| Compound | Space group | Case | Method | Remark | Result |
|---|---|---|---|---|---|
| YB2C2 | I4/mcm | (101) surface, 12.7 Å film | PBEsol | - | work function 3.32 eV |
| Ga3SeS2 | Cm | atomically thin sheet, 1-layer-thick film | HISS | doubtful | electron band mass 0.23 m₀ |
| Cr2Ti6C3N5 | P1 | neutral v_C center (site 2 of 3), pure-element reservoirs, 32-atom supercell | MACE-MPA-0 (machine-learned potential) | - | formation energy E_f 1.17 eV |
| G-phase Al12Mn | - | Ta_Mn center, 1 out of 4 | LDA | - | N(E) within ~0.4 eV of E_F 0.339 states/eV per atom |
| L12 InPt3 | - | Y_In center, 1 out of 8 | r2SCAN | - | lattice parameter a 4.030 angstrom; average distance from the impurity site to the 12 nearest atoms 2.878 angstrom; change in cell volume per atom 0.792 % |
| MgSc4PdCu2 | R-3m | Au substituting for Pd, 1 in 4 | HSE06 | doubtful: it includes the strain energy of another functional's geometry | substitution energy E_sub 0.32 eV |
| SnAu3Mg2Sr3 | Amm2 | (010) surface plane, thickness t = 20.2 Å | r2SCAN | - | average nearest-neighbour interatomic distance 2.966 angstrom; z_max − z_min of the slab's atomic positions 19.14 angstrom; shortest interatomic distance 2.767 angstrom |
| ZrSe2 | P63/mmc | neutral Zr vacancy (site 2 of 2), 36-atom cell | rVV10 | - | N(E) within ~0.4 eV of E_F 0.293 states/eV per atom |